Simulation summary

Calculations on Co2CrMnZr2 in Cmcm, no. 63 (under biaxial strain of -1.5% in the (100) plane) with SevenNet-l3i5 (machine-learned potential) yield an energy relative to the unstrained cell of 5.746 meV/atom and a mean in-plane stress, positive in tension of -4.378 GPa.